First-principles data

We ran PBE+D3(BJ) on SnPtTe4 (space group P2/m) (uniaxially strained by -1% along [010]) and found that its average DOS within approximately ±0.2 eV of the Fermi level is 0.371 states/eV per atom, its ΔE vs. the undeformed cell is 0.706 meV/atom and its axial stress under uniaxial loading (tensile positive) is -0.772 GPa.
When B2NP (space group P3m1) is calculated with PBE+rVV10L, the average DOS within approximately ±0.2 eV of the Fermi level is 0.143 states/eV per atom.
When β-LiAg (space group Pm-3m) is calculated with DFT (r2SCAN), the average DOS within approximately ±0.2 eV of the Fermi level is 0.277 states/eV per atom, the shear modulus (VRH average) is 12.18 GPa, the Young's modulus (Voigt–Reuss–Hill average) is 33.47 GPa, the elastic modulus C11 is 46.81 GPa, the elastic modulus C12 is 43.13 GPa and the elastic modulus C44 is 32.31 GPa.
When AsAlNSb (space group P3m1) is calculated with DFT (PBEsol), the average DOS within approximately ±0.2 eV of the Fermi level is 0.286 states/eV per atom.
When AgIn (space group P4/mmm) is calculated with DFT (PBE), the average DOS within approximately ±0.2 eV of the Fermi level is 0.344 states/eV per atom and the mean Fermi velocity ⟨vF⟩ is 11.93 10⁵ m/s.
We ran DFT (PBEsol) on AgCuMn2Sb2 (space group P-4m2) (-0.75% biaxial strain in the (001) plane) and found that its average DOS within approximately ±0.2 eV of the Fermi level is 0.537 states/eV per atom, its largest local magnetic moment (spin contribution) is 3.477 μ_B, its ΔE vs. the undeformed cell is 0.586 meV/atom and its direction-averaged in-plane stress σip (positive for tension) is -0.701 GPa.
When a 2D sheet of In2SSeTe is calculated with DFT (PBE), the average DOS within approximately ±0.2 eV of the Fermi level is 0.231 states/eV per atom.
We ran DFT (PBEsol) on RePtSb (space group F-43m) (on the lattice of MnPtSb) and found that its average DOS within approximately ±0.2 eV of the Fermi level is 1.490 states/eV per atom, its mean Fermi velocity ⟨vF⟩ is 2.698 10⁵ m/s, its spin polarization P close to the Fermi level is -8.46 % and its largest local magnetic moment (spin contribution) is 0.939 μ_B.